First-principles data

Crystal, Case, Theory, Remark, "E_seg at the most stable segregation site, relative to a substitutional site in bulk IrAl (negative if bound) [eV]"
"IrAl (CsCl prototype), Σ5 (310)[001] symmetric tilt GB, Si on Ir site", one solute atom per 0.85 nm², RPBE, not checked against measurements; the solute relaxes over 1 Å off that site, -2.23